Simulation summary

Nb₅Te₄ (110) in I4/m, No. 87, 14.5 Å film; r2SCAN meta-GGA; WF 3.85 eV
InGaSe2 in P-1; WC (remark: doubtful: the gap is so narrow that the bands may be crossed or inverted); theoretical E_gap 0.13 eV
Rh₄FeZrMg₂ in P4/mmm, No. 123, calcium atom occupying a magnesium lattice site (CaMg) (site 2 of 2), 1 in 8; MACE-MPA-0 (machine-learned potential); substitution energy 1.33 eV
InGa2As3 in P1, neutral Ga interstitial, 36-atom cell, from the pure elements; DFT-LDA (remark: doubtful: it includes the strain energy of another functional's geometry); energy of formation 1.84 eV
Rh₃TiZr₂ (001) in Immm, No. 71, 21.9 Å film; r2SCAN meta-GGA; surface energy σ 1.61 J m-2
AlTl₂NaF₆ in Fm3̄m, No. 225, mercury atom occupying a thallium lattice site (HgTl), 1 in 8; HSE06 hybrid DFT; a 8.395 Å; mean distance between the dopant and its 12 nearest neighbours 2.960 Å; ΔV/V (per-atom volumes) -0.736 %
Sn₃TiS₇Se in R3m, No. 160, bismuth atom occupying a tin lattice site (BiSn), 1 in 6; HSE03; theoretical occupied-unoccupied gap 0.000 eV
Eu₂OI₂ in Ibam, No. 72, fluorine atom occupying an oxygen lattice site (FO), 1 in 6; SOGGA (remark: doubtful: it includes the strain energy of another functional's geometry); substitution energy 0.38 eV
orthorhombic Al₆Mn, arsenic atom occupying a manganese lattice site (AsMn), 1 in 4; r2SCAN meta-GGA; density of states within about 0.4 eV of the Fermi energy 0.383 states/eV per atom
Co₄HfAs₂ in P4₂/mnm, No. 136, silicon atom occupying an arsenic lattice site (SiAs), 1 in 8; r2SCAN meta-GGA; substitution energy -0.53 eV
VTaO₅ in Pnma, No. 62, germanium atom occupying an oxygen lattice site (Ge_O) (site 3 of 4), 1 in 20; r2SCAN meta-GGA (remark: doubtful: differences from other cells or methods may come from unequal k-meshes, smearings or other settings); maximum spin magnetic moment on a single atom 1.410 μ_B
Zn₆AuCuIr₄ in C2/m, No. 12; PET-OMAD-S (machine-learned potential); E_form -0.19 eV atom⁻¹
Ni₂UP₂ in I4/mmm, No. 139, neutral phosphorus-site vacancy (VP), 25-atom cell, from the pure elements; HSE06 hybrid DFT (remark: doubtful: it includes the strain energy of another functional's geometry); energy of formation 2.28 eV
SnCuPdSc in F4̄3m, No. 216; DFT (PBEsol) (remark: without LO-TO splitting); highest phonon wavenumber at q = 0 (without LO–TO splitting) 220 1/cm
Pd7SnP2 in Fmmm; BEEF-vdW (remark: doubtful: it includes the strain energy of another functional's geometry); E_form -0.45 eV atom⁻¹
CsI₂Br in Pnma, No. 62; r2SCAN+D4; E_form -1.29 eV atom⁻¹
TaAs₂ in C2/m, No. 12, neutral tantalum on the arsenic site (TaAs) (8-fold site), 36-atom cell, Ta-rich; PET-OMat-S+D3(BJ) (machine-learned potential); energy of formation 1.77 eV
PtV₃Hf₂ in R3̄m, No. 166, neutral platinum on the vanadium site (Pt_V), 24-atom cell, from the pure elements; HSE06 hybrid DFT (remark: doubtful: it includes the strain energy of another functional's geometry); energy of formation -1.62 eV
AlGaAu₂Ba (100) in I4̄m2, No. 119, 8.9 Å film; r2SCAN meta-GGA; surface energy σ 0.87 J m-2
BiGaSr₄ in C2/c, No. 15; DFT-LDA; density of states within about 0.4 eV of the Fermi energy 0.777 states/eV per atom
In₅La₃ in Cmcm, No. 63, tin atom occupying an indium lattice site (SnIn) (site 3 of 3), 1 in 20; r2SCAN+SOC; density of states within about 0.4 eV of the Fermi energy 0.649 states/eV per atom
GaNbZr in I4/mmm, No. 139; HSE06 hybrid DFT; theoretical E_gap 0.00 eV
Sc2HfIr2 in P-3m1; DFT-LDA; density of states within about 0.2 eV of the Fermi energy 0.598 states/eV per atom
Rb₂H₂Te (010) in C2/c, No. 15, 11.8 Å film; DFT-LDA (remark: doubtful: it includes the strain energy of another functional's geometry); surface energy σ 0.24 J m-2